| compound | space group | system | theory | remark | result |
|---|---|---|---|---|---|
| theta-Al2O3 | - | gallium dopant on an aluminum site paired with a nitrogen dopant on an oxygen site, in its lowest form at each charge | r2SCAN meta-GGA | its two charges lie on unlike sites or axes; not checked against measurements | transition level above valence band (0/-1) 1.86 eV; pressure coefficient of the transition level's height above the valence band (0/-1) 8 meV/GPa; pressure coefficient of the transition level's depth below the conduction band (0/-1) 37 meV/GPa |
| InAl7N8 | Cm | Pd on Al's site, an ordered alloy, on the 2a site with 4 N neighbours at a mean 1.91 Å | DD-RSH-CAM | less sure for a partly filled d or f shell | transition level above valence band (-2/-3) 4.90 eV; transition level below conduction band (-2/-3) 0.31 eV |